| Crystal | Space group | Functional | Remark | Result |
|---|---|---|---|---|
| AlBNSb | Pmm2, orthorhombic | HSE06 | - | lowest q = 0 optical phonon frequency ν_opt (minus sign if imaginary) 137.1 cm-1 |
| Br₆InNaSr₂ | R3, rhombohedral | GAM | - | mean high-frequency relative permittivity 3.222; n∞ (orientational average) 1.795; optical anisotropy Δn (ne − no) -0.026 |
| Cu₄InMg | F-43m, cubic | PBEsol | without LO-TO splitting | highest-frequency Γ mode without LO–TO splitting 314 cm-1 |
| NiRh₂Sb | I4/mmm, tetragonal | HISS | - | electronic density of states near the Fermi level (within about 0.2 eV) 0.233 states/eV per atom; near-EF spin polarization -6.61 %; maximum site-projected spin moment 1.253 Bohr magnetons |